Computed values

bare ruthenium(10-10), reaction Ru(EtCp)2 → Ru(EtCp)* + EtCp* (Ru(EtCp)2 = bis(ethylcyclopentadienyl)ruthenium) at a full inhibitor layer of aniline (bound by aniline → C6H6N* + ½ H2; 3.3 per nm²), 0.92 nm² cell, gas at 10 Pa / transition-state theory on rev-vdW-DF2//r²SCAN+rVV10 (remark: not checked against measurements; crowded by its periodic images; from a constrained structure, not a true saddle; its electronic state is in doubt; r2SCAN+rVV10's magnetism here may be an artefact; the final products' energy is unknown; the inhibitors move aside, over an unknown barrier; with estimated vibrations) / log10 of the net rate per site in s⁻¹, ignoring competing reactions (150 °C) -56.0 / log10 of the net rate per site in s⁻¹, ignoring competing reactions (250 °C) -45.5 / log10 of the net rate per site in s⁻¹, ignoring competing reactions (350 °C) -38.3
bare tungsten(110), reaction MoOF4 → MoOF4* (between the inhibitors) at a full inhibitor layer of butanethiol (bound by BuSH → C4H9S* + ½ H2; 6.1 per nm²), less one molecule per cell,, 1.48 nm² cell / rev-vdW-DF2//r²SCAN+rVV10 (remark: not checked against measurements; the reference layer relaxed to a lower form) / reaction energy (from the separated reactants to the adsorbed products) -2.34 eV
chlorinated m-HfO2(-111) (2.3 terminal Cl/nm², 6.9 bridging Cl/nm²), reaction Cl* + Hf(OtBu)4 → OtBu* + HfCl(OtBu)3 (Hf(OtBu)4 = tetrakis(tert-butoxo)hafnium), 1.31 nm² cell, gas at 10 Pa / transition-state theory on HSE06-D3(BJ)//r²SCAN+rVV10 (remark: r2SCAN+rVV10 missed its lab check on sticking probabilities; a higher saddle may lie on the way; crowded by its periodic images; includes the strain of a crowded layer) / Arrhenius activation energy of the reaction from the adsorbed state (250 °C) 2.49 eV / log10 of the rate constant of the reaction from the adsorbed state in s⁻¹ (250 °C) -15.3 / log10 of the reverse rate constant in s⁻¹ (250 °C) -14.5 / log10 of the reaction probability per collision (250 °C) -23.9
TiN(100) (clean surface), reaction C4H11O3Si* + H2 → Si(nBu)(OH)3 + H* at a full inhibitor layer of butyltrihydroxysilane (bound by Si(nBu)(OH)3 → SiC4H11O3* + ½ H2; 5.6 per nm²), 1.78 nm² cell, gas at 10 Pa / transition-state theory on optB88-vdW//r²SCAN+rVV10 (remark: r2SCAN+rVV10 missed its lab check on layers' densities and losses; a higher saddle may lie on the way) / log10 of the net rate per site in s⁻¹, ignoring competing reactions (150 °C) -32.1 / log10 of the net rate per site in s⁻¹, ignoring competing reactions (250 °C) -25.4 / log10 of the net rate per site in s⁻¹, ignoring competing reactions (350 °C) -20.8 / log10 of the net rate per site in s⁻¹, ignoring competing reactions (450 °C) -17.4